DFT results

Compound, System, Theory, Remark, Result
the reaction AlH3(N(CH3)3)* → AlH3* + N(CH3)3* on Ir(111) precovered with 11.6 F per nm², 1.03 nm² cell, harmonic transition-state theory on r²SCAN+rVV10//rev-vdW-DF2, "the same calculation in rev-vdW-DF2 missed its lab check on clean surfaces' barriers; it may split as it lands; only an estimate, as no saddle converged; may be too fast, as any rise to the separated fragments isn't counted", "log10(k1/s⁻¹), forward step, T = 200 °C -19.4; log10(k1/s⁻¹), forward step, T = 300 °C -13.5; log10(k1/s⁻¹), forward step, T = 400 °C -9.4"
single N-for-O substitution in an amorphous oxide with cation composition In:Ga:Zn = 2:1:2, "charge -1, as a nitride ion, with N bonded to Zn at 2.01 Å, In at 2.05 Å, Zn at 2.08 Å, In at 2.11 Å", r²SCAN, a learned potential made the glass; in a larger cell the conduction band may take its electrons, highest harmonic vibrational frequency of the defect atoms (host fixed) 707 cm^-1; Bader charge of that N -1.52 e